Computed values

formula & case & method & remark & result \\
\hline
Zn(acac)2 adsorbed on α-cristobalite SiO2(101) with 4.9 single silanols per nm² & coverage 0.61 per nm², intact & RPBE-D3//r²SCAN+rVV10 & the same calculation in r2SCAN+rVV10 missed its lab check & energy of adsorption, negative when adsorption is favorable -1.20 eV \\
HCHO(ads) on Cu(111) & - & optB88-vdW//rev-vdW-DF2 & the same calculation in rev-vdW-DF2 missed its lab check & E$_{ad}$ (negative = bound) -0.30 eV; formation energy (gas-phase references: CH$_4$, H$_2$O, H$_2$) 1.97 eV \\
SiH$_3$ adsorbate on a fluorinated α-Al$_2$O$_3$(0001) slab, 15.3 bridging F atoms/nm² & coverage 0.73 per nm², intact & rev-vdW-DF2//r²SCAN+rVV10 & not checked against measurements & energy of adsorption, negative when adsorption is favorable -0.15 eV \\
HCOOH(ads) on Ru(10$\bar{1}$5) & - & rev-vdW-DF2 & this method missed its lab check; some starts fell apart, so it may be short-lived & E$_{ad}$ (negative = bound) -1.31 eV; formation energy (gas-phase references: H$_2$O, CH$_4$, H$_2$) 0.66 eV \\
Ti(OMe)4 adsorbed on Si(111), with one H on each top Si atom & coverage 0.87 per nm², intact & r²SCAN+rVV10 & not checked against measurements; counts from the monomer, though the vapour can be largely dimers & energy of adsorption, negative when adsorption is favorable -0.45 eV \\
SiH3(NMe2) adsorbed on hydroxylated monoclinic HfO2(001), with 7.6 bridging OH per nm² & coverage 0.95 per nm², intact & ωB97M-V//r²SCAN+rVV10 & not checked against measurements; partly dissociated, with a bond stretched by over 18% & energy of adsorption, negative when adsorption is favorable -1.06 eV \\
Si2Cl6 adsorbed on Co/Si-terminated CoSi(100) & - & rev-vdW-DF2 & this method missed its lab check; some starts fell apart, so it may be short-lived & E$_{ad}$ (negative = bound) -1.74 eV; formation energy (gas-phase references: HCl, SiH$_4$, H$_2$) -6.49 eV \\
HF(ads) on Mo(110) & - & rev-vdW-DF2 & this method missed its lab check & E$_{ad}$ (negative = bound) -0.32 eV \\
HCOOH over Ir(111) partly covered by a (2×2) O adlayer of one-quarter monolayer in fcc threefold hollows & coverage 0.98 per nm², intact & rev-vdW-DF2 & not checked against measurements & energy of adsorption, negative when adsorption is favorable -0.92 eV \\
Al(CH3)3 adsorbed on Al-terminated θ-CuAl2(001) precovered with 1.6 dmap per nm² & 1.83 nm² cell, dmap: 1-dimethylamino-2-propoxide & RPBE//rev-vdW-DF2 & the same calculation in rev-vdW-DF2 missed its lab check on clean surfaces & E$_{ad}$ (negative = bound) 0.27 eV \\
SiH$_2$ on hydroxylated anatase TiO$_2$(001) with 4.7 terminal OH per nm² & coverage 0.78 per nm², intact & HSE06-D3//r²SCAN+rVV10 & not checked against measurements; the program warned about an electronic state; the gap nearly closes, so it's sensitive to the cell and method; the real surface's reconstruction is left out; a bond of the surface opens & energy of adsorption, negative when adsorption is favorable -3.80 eV \\
trisilylamine adsorbed on a free monolayer of MoS2, with one top S in 16 missing & coverage 0.72 per nm², intact & rev-vdW-DF2//r²SCAN+rVV10 & not checked against measurements & energy of adsorption, negative when adsorption is favorable -0.51 eV \\
SiHMe3 adsorbed on bare Ti(0001) & coverage 0.84 per nm², intact & r²SCAN+rVV10 & this method missed its lab check; the slab's magnetism is unchecked; the slab's magnetism is probably much exaggerated; at best metastable, as a reacted form is lower in r2SCAN+rVV10 & energy of adsorption, negative when adsorption is favorable -0.76 eV \\
NH$_3$ on clean TiN(100) & coverage 0.86 per nm², intact & RPA@PBEsol//r²SCAN+rVV10 & not checked against measurements; the program warned about an electronic state & energy of adsorption, negative when adsorption is favorable -0.81 eV \\